Calculated properties

[DFT (r2SCAN)] Ra2GdOsO6 (Fm-3m): volume per atom = 15.4 Å^3/atom
[DFT (r2SCAN)] Y2GeAs (Cmcm): volume per atom = 23.9 Å^3/atom
[DFT (r2SCAN)] Sr2PdCu4Ga3 (P-4m2): volume per atom = 18.6 Å^3/atom
[DFT (r2SCAN)] Y2ZnSi (P21/m): volume per atom = 22.9 Å^3/atom
[DFT (r2SCAN)] Tb4Fe3B6 (C2/m): volume per atom = 13.9 Å^3/atom
[DFT (r2SCAN)] MnCuAu (I4mm): volume per atom = 14.7 Å^3/atom
[DFT (r2SCAN)] CaLaCu4 (Immm): volume per atom = 20.1 Å^3/atom
[DFT (r2SCAN)] Y2MoAl3 (R-3m): volume per atom = 20.1 Å^3/atom